Simulation summary

w-ZnO:Cd with Cd at 8.33% of cation sites, (0001) monodomain film, in-plane biaxial strain -2%, a single quasi-random Zn44Cd4O48 configuration by r²SCAN (remark: not checked against measurements) -> piezoelectric constant e33 1.06 C/m², piezoelectric constant e31 -0.79 C/m², piezoelectric constant e15 -0.59 C/m², piezoelectric constant e31,f of a clamped film -1.31 C/m²
polar orthorhombic (Pca21) HfO2 with Ca on 3.12% of the cation sites, compensating vacancies on 1.56% of the O sites and uncompensated vacancies on 3.12% of the O sites, stress-free, one quasi-random Hf31CaO61 cell, single domain, axis 1 the long one and 3 along the polarization as counted from fluorite by HSE06 (remark: not checked against measurements) -> piezoelectric constant e33 -1.31 C/m², piezoelectric constant e31 -1.51 C/m², piezoelectric constant e32 -1.26 C/m², piezoelectric constant e15 -0.26 C/m², piezoelectric constant e24 0.48 C/m²
Ca/Si co-substituted wurtzite GaN with cation-site fractions of 16.7% Ca and 16.7% Si, (0001) monodomain film, in-plane biaxial strain 0%, a single quasi-random Ga32Ca8Si8N48 configuration by r²SCAN (remark: not checked against measurements) -> piezoelectric constant e33 0.59 C/m², piezoelectric constant e31 -0.45 C/m², piezoelectric constant e15 -0.29 C/m², piezoelectric constant e31,f of a clamped film -0.65 C/m²
polar o-HfO2 co-doped on the cation sublattice with Al (3.12%) and P (3.12%), zero stress, single Hf30AlPO64 SQS, single domain, axis 1 ∥ long axis, axis 3 ∥ P (fluorite reference) by r²SCAN (remark: not checked against measurements; a more distorted form of the stress-free polar phase is lower) -> piezoelectric constant e33 -1.49 C/m², piezoelectric constant e31 -2.65 C/m², piezoelectric constant e32 -1.79 C/m², piezoelectric constant e15 -0.40 C/m², piezoelectric constant e24 0.69 C/m²
Li/Ga co-substituted wurtzite ZnO with cation-site fractions of 16.7% Li and 16.7% Ga, zero stress, single Zn32Li8Ga8O48 SQS, monodomain state by PBEsol (remark: not checked against measurements) -> piezoelectric constant e33 1.22 C/m², piezoelectric constant e31 -0.55 C/m², piezoelectric constant e15 -0.47 C/m², piezoelectric constant e31,f of a clamped film -1.13 C/m²
polar o-Hf0.5Zr0.5O2 co-doped on the cation sublattice with Sr (3.12%) and Ta (6.25%), zero stress, single Zr15Hf14Ta2SrO64 SQS, single domain, axis 1 ∥ long axis, axis 3 ∥ P (fluorite reference) by r²SCAN (remark: not checked against measurements) -> piezoelectric constant e33 -1.37 C/m², piezoelectric constant e31 -2.06 C/m², piezoelectric constant e32 -1.67 C/m², piezoelectric constant e15 -0.28 C/m², piezoelectric constant e24 0.75 C/m²